1. o-HfO$_2$ (space group Pca2$_1$), H$_{\mathrm{i}}$-Ta$_{\mathrm{Hf}}$, q = -1, S = 1/2, approximately C1 symmetry: HSE06 (remark: the electron may be partly the host's own) total spin population on the H atoms 0.05 electrons, total spin population on the Hf atoms 0.06 electrons, total spin population on the O atoms 0.22 electrons, total spin population on the Ta atoms 0.67 electrons
2. tetragonal HfSiO$_4$ (space group I4$_1$/amd), H$_{\mathrm{i}}$-Si$_{\mathrm{Hf}}$, q = +2, S = 1/2, approximately C1 symmetry: PBEsol on HSE06 geometries total spin population on the H atoms 0.00 electrons, total spin population on the Hf atoms -0.01 electrons, total spin population on the O atoms 1.03 electrons, total spin population on the Si atoms -0.01 electrons